DFT results

Within VASP (PBEsol, Makov-Payne), a 4-fold vacancy next to two Y atoms in HfO2 (Δμ(O) = −4.15 eV) (remark: Fermi level 2 eV below the conduction edge) is found to have a formation energy of 3.13 eV.